Computed values

| Crystal | Space group | Case | Theory | Remark | Result | experimental value |
|---|---|---|---|---|---|---|
| PtAu5Ag4 | P4/mmm | - | DFT-PBEsol | without LO-TO splitting | ω<sub>max</sub>(Γ) 168 1/cm | - |
| LaLuO3 | P63/mmc | - | SevenNet-l3i5 (machine-learned potential) | without LO-TO splitting | ω<sub>max</sub>(Γ) 570 1/cm | - |
| Au<sub>3</sub>CuSn<sub>4</sub> | No. 164 | Bi replacing Sn (Bi<sub>Sn</sub>) (site 1 of 4), substituted fraction x = 1/24 | DFT-PBEsol | - | density of electronic states g(E) within roughly 0.4 eV on either side of the Fermi level 0.358 states/eV per atom | - |
| MnCN<sub>2</sub> | No. 166 | As replacing N (As<sub>N</sub>), substituted fraction x = 1/16 | DFT-HSE06 | doubtful: it includes the strain energy of another functional's geometry | substitution energy 3.5 eV | - |
| YSc<sub>2</sub>In<sub>3</sub>N<sub>6</sub> | No. 99 | neutral In-on-Y antisite (In<sub>Y</sub>), 48 atoms per supercell | DFT-HSE06 | - | calculated max. energy gap near E<sub>F</sub> 1.525 eV; calculated occupied-unoccupied gap 1.525 eV | - |
| EuIr<sub>2</sub>Si<sub>2</sub> | No. 139 | (1 0 0) facet, film thickness 8.1 Å | DFT-PBEsol | - | avg. NN distance r<sub>NN</sub> 2.508 angstrom; film thickness (nucleus to nucleus) 6.369 angstrom; shortest interatomic distance d<sub>min</sub> 2.331 angstrom | - |
| V<sub>3</sub>PtN | No. 12 | (1 0 0) facet, film thickness 8.8 Å | DFT-r2SCAN | - | density of electronic states g(E) within roughly 0.2 eV on either side of the Fermi level 0.895 states/eV per atom | - |
| HfCo<sub>6</sub>Zn<sub>5</sub> | No. 65 | (0 1 0) facet, film thickness 18.2 Å | DFT-PBEsol | - | electron work function 4.8 eV | - |
| CoNiCu | No. 129 | (1 0 0) facet, film thickness 4.9 Å | SCAN+rVV10 | - | electron work function 4.4 eV | - |
| Sc<sub>3</sub>Mn<sub>2</sub>IrSn<sub>2</sub>Ge | No. 6 | - | PET-OMat-S (machine-learned potential) | - | V/N 19 Å^3/atom | - |
| ZrF<sub>4</sub> | - | 2D sheet | DFT-PBEsol | - | IP 9.8 eV | - |
| Ti<sub>4</sub>MoC<sub>4</sub>N | No. 166 | W replacing Mo (W<sub>Mo</sub>), substituted fraction x = 1/4 | DFT-r2SCAN | - | substitution energy 0.0 eV | - |
| CuPSe | Pnma | (001) surface, 8.0 Å film | HISS | - | density of electronic states g(E) within roughly 0.2 eV on either side of the Fermi level 0.471 states/eV per atom | - |
| ScPdIn2 | Cmcm | (001) surface, 3.6 Å film | MACE-MPA-0 (machine-learned potential) | - | γ<sub>surf</sub> 1.0 J/m2 | - |
| Ti<sub>3</sub>IrCo<sub>2</sub> | No. 164 | (10-10) facet, film thickness 3.7 Å | DFT-PBEsol | - | magnetization M 0.0 μB/atom | - |
| LaIr2Al2 | P4/nmm | (100) surface, 12.8 Å film | optB88-vdW | - | electron work function 4.1 eV | - |
| ZnGaInO$_{4}$ | R3m | Zn-site B, 1 of 4 replaced | DFT-PBEsol | - | calculated max. energy gap near E<sub>F</sub> 1.078 eV; calculated occupied-unoccupied gap 0.000 eV | undoped ZnGaInO4 (R-3m): band gap 3.5 eV (single crystal) |
| CuHgF<sub>5</sub> | No. 12 | Cd replacing Cu (Cd<sub>Cu</sub>), substituted fraction x = 1/4 | DFT-PBEsol | doubtful: the moment doesn't fit the electron count, so bands are partly filled on this k-mesh | density of electronic states g(E) within roughly 0.4 eV on either side of the Fermi level 0.205 states/eV per atom; spin polarization near the Fermi level 2.49 %; cell spin magnetic moment 1.793 Bohr magnetons; highest spin magnetic moment among all atomic sites 0.814 Bohr magnetons | - |
| YRuIn<sub>5</sub> | No. 123 | neutral Ru vacancy (V<sub>Ru</sub>), 28-site supercell, all Δμ = 0 relative to the elemental phases | PET-OMat-S (machine-learned potential) | - | ΔE<sub>f</sub> 0.4 eV | - |
| Nb<sub>5</sub>Au | No. 10 | - | DFT-PBEsol | - | density of electronic states g(E) within roughly 0.4 eV on either side of the Fermi level 0.915 states/eV per atom | - |
| AgCuPS4 | I-4 | - | DFT-PBEsol | - | density of electronic states g(E) within roughly 0.4 eV on either side of the Fermi level 0.567 states/eV per atom | - |
| YPt<sub>3</sub>Ga<sub>4</sub> | No. 123 | neutral Y-on-Ga antisite (Y<sub>Ga</sub>), 32-site supercell, all Δμ = 0 relative to the elemental phases | DFT-PBEsol | - | ΔE<sub>f</sub> -0.3 eV | - |
| ZrNiGe | No. 186 | - | TASK | - | density of electronic states g(E) within roughly 0.2 eV on either side of the Fermi level 0.229 states/eV per atom | - |
| CaSn4Se5 | Immm | - | r2SCAN+rVV10 | - | calculated occupied-unoccupied gap 0.135 eV | - |
| thenardite-type Cd<sub>2</sub>SiO<sub>4</sub> | - | (0 0 1) facet, film thickness 11.8 Å | DFT-PBEsol | - | electron affinity χ 5.5 eV | - |
| BiSO3F | P21/m | - | SevenNet-0 (machine-learned potential) | - | Voigt–Reuss–Hill shear modulus 19.94 GPa; E<sub>Hill</sub> 51.84 GPa; polycrystalline Poisson's ratio ν (Hill average) 0.300; speed of sound (longitudinal, polycrystalline) 3.804 km/s; polycrystalline transverse sound velocity 2.033 km/s; Debye temperature Θ<sub>D</sub> from the average sound velocity 259.6 K | - |
| Y<sub>2</sub>Te<sub>3</sub> | No. 70 | (1 0 0) facet, film thickness 8.6 Å | DFT-r2SCAN | - | IP 5.2 eV | - |
| Ba<sub>2</sub>AuO<sub>4</sub> | No. 139 | (0 0 1) facet, film thickness 6.4 Å | DFT-r2SCAN | - | avg. NN distance r<sub>NN</sub> 2.277 angstrom; film thickness (nucleus to nucleus) 4.091 angstrom; shortest interatomic distance d<sub>min</sub> 2.045 angstrom | - |
| SrMnIrP<sub>2</sub> | No. 119 | - | MACE-MPA-0 (machine-learned potential) | without LO-TO splitting | ω<sub>max</sub>(Γ) 324 1/cm | - |
| Hf<sub>2</sub>NiAg<sub>3</sub> | No. 99 | - | PET-OMat-S (machine-learned potential) | - | formation enthalpy -0.1 eV/atom | - |
| UBi2 | P4/nmm | - | DFT-r2SCAN | not the ground state | density of electronic states g(E) within roughly 0.2 eV on either side of the Fermi level 0.820 states/eV per atom; spin polarization near the Fermi level 55.14 %; highest spin magnetic moment among all atomic sites 2.214 Bohr magnetons | ordered moment 2.1 μB (Cu2Sb type, for U, neutron diffraction) |
| 4H-CdBr<sub>2</sub> | - | 2D sheet, 4 ML | DFT (LDA) | doubtful | directionally averaged hole effective mass (harmonic mean) 0.806 mₑ | - |